bismuth niobate (C2/c)
functional: r²SCAN+rVV10
total magnetic moment per atom: 0.00 μB per atom